Calculated properties

At the DFT-r2SCAN level, Cu2HfSi (space group Cmcm) shows a formation energy from the elements of -0.4 eV/atom. According to DFT-r2SCAN, MnSc2 (space group I4/mmm) has a formation energy from the elements of 0.0 eV/atom. According to r²SCAN+rVV10, Fr2O2S2U (space group C2/m) has a formation energy from the elements of -2.3 eV/atom. At the DFT-r2SCAN level, Y2SnGe (space group P21/m) shows a formation energy from the elements of -0.9 eV/atom. At the r²SCAN+rVV10 level, Br6CsSrY (space group P-31c) shows a formation energy from the elements of -2.2 eV/atom. According to DFT-r2SCAN, AlAu4In2Sr (space group R-3m) has a formation energy from the elements of -0.5 eV/atom. At the DFT-r2SCAN level, Ag5Cl2F3 (space group C2/m) shows a formation energy from the elements of -0.9 eV/atom. At the r²SCAN+U+rVV10 level, Cl5CuKMn (space group C2/c) shows a formation energy from the elements of -1.4 eV/atom. According to DFT-r2SCAN, ordered Ba0.75Sr0.0625Ca0.1875 (space group P4/mmm) has a formation energy from the elements of 0.0 eV/atom. At the r²SCAN+rVV10 level, As2Au3CsK2 (space group R-3m) shows a formation energy from the elements of -0.6 eV/atom. According to r²SCAN+U, F8K3Np (space group I4/mmm) has a formation energy from the elements of -3.4 eV/atom. At the DFT-r2SCAN level, BaCuInP2 (space group C2/m) shows a formation energy from the elements of -0.7 eV/atom. According to DFT-r2SCAN, PdSiSr (space group P21/c) has a formation energy from the elements of -0.8 eV/atom. According to DFT-r2SCAN, ordered Mg0.2Zn0.8Cu3 (space group P4/mmm) has a formation energy from the elements of -0.1 eV/atom. According to r²SCAN+rVV10, C12H16FNO5 (space group P21) has a formation energy from the elements of -0.4 eV/atom. At the r²SCAN+U level, BaBe2MnF8 (space group C2/m) shows a formation energy from the elements of -3.6 eV/atom. At the DFT-r2SCAN level, Al3La2Ni7 (space group P2/m) shows a formation energy from the elements of -0.5 eV/atom. According to DFT-r2SCAN, Co2Ir3 (space group R-3m) has a formation energy from the elements of 0.0 eV/atom. According to r²SCAN+rVV10, niobium disulfide (NbS2) (space group R3m) has a formation energy from the elements of -1.2 eV/atom. Experiment gives NbS2 (phase not stated) a formation enthalpy of -356 kJ/mol (298.15 K). At the DFT-r2SCAN level, Hf2MgN6Ti3 (space group C2/m) shows a formation energy from the elements of -1.8 eV/atom. At the DFT-r2SCAN level, ClIn4KS5 (space group P21/m) shows a formation energy from the elements of -1.0 eV/atom. At the r²SCAN+rVV10 level, Cu3SbTe4 (space group Pmn21) shows a formation energy from the elements of -0.1 eV/atom. At the r²SCAN+rVV10 level, As3AtCd2 (space group C2/c) shows a formation energy from the elements of -0.2 eV/atom. At the r²SCAN+rVV10 level, Al2Cl8KTl (space group R-3) shows a formation energy from the elements of -1.9 eV/atom.